Calculated properties

Calculations on the (110) surface of RhCo4 (space group I4/m) (11.9 Å film) with DFT (PBEsol) yield a WF of 4.39 eV.
With rev-vdW-DF2, we obtain for a two-dimensional (2D) nanosheet of Sb4SSe3Te2 (space group Cm) (1 ML) a directional harmonic mean hole mass ⟨1/mh*⟩⁻¹ of 0.504 m_e.
Calculations on TaNbC2 (space group P-6m2) with DFT (PBEsol) yield a min. optical phonon freq. at Γ (imag. as negative) of 118.2 cm⁻¹.
Calculations on Ge substituting for Al in zinc-blende AlP (space group F-43m) (1 in 16) with r2SCAN meta-GGA (remark: doubtful: the moment doesn't fit the electron count, so bands are partly filled on this k-mesh) yield a net spin magnetization integrated over the cell of 0.704 Bohr magnetons and a maximum local spin moment of 0.086 Bohr magnetons.